Simulation summary

Q: What does r²SCAN+rVV10 give for 61.3Nb₂O₅·38.7HfO₂ glass (remark: a learned potential made the glass)?
A: The harmonic specific heat at 100 K is 0.172 J g⁻¹ K⁻¹, the harmonic specific heat at 150 K is 0.258 J g⁻¹ K⁻¹, the harmonic specific heat at 200 K is 0.325 J g⁻¹ K⁻¹, the harmonic specific heat at 250 K is 0.375 J g⁻¹ K⁻¹, the harmonic specific heat at 300 K is 0.412 J g⁻¹ K⁻¹ and the harmonic specific heat at 400 K is 0.461 J g⁻¹ K⁻¹.

Q: What does r²SCAN+rVV10 give for 86.9Al₂O₃·13.1SiO₂ glass (remark: a learned potential made the glass)?
A: The harmonic specific heat at 500 K is 1.01 J g⁻¹ K⁻¹ and the harmonic specific heat at 600 K is 1.07 J g⁻¹ K⁻¹.

Task: estimate the r²SCAN+rVV10 result for amorphous Al53B26Na12Si9 oxide (remark: a learned potential made the glass).
Answer: harmonic specific heat at 500 K 1.07 J g⁻¹ K⁻¹ and harmonic specific heat at 600 K 1.13 J g⁻¹ K⁻¹

Q: What does r²SCAN+rVV10 give for 82Ta₂O₅·18Al₂O₃ glass (remark: a learned potential made the glass)?
A: The harmonic specific heat at 100 K is 0.132 J g⁻¹ K⁻¹, the harmonic specific heat at 150 K is 0.196 J g⁻¹ K⁻¹, the harmonic specific heat at 200 K is 0.246 J g⁻¹ K⁻¹, the harmonic specific heat at 250 K is 0.285 J g⁻¹ K⁻¹, the harmonic specific heat at 300 K is 0.314 J g⁻¹ K⁻¹ and the harmonic specific heat at 400 K is 0.354 J g⁻¹ K⁻¹.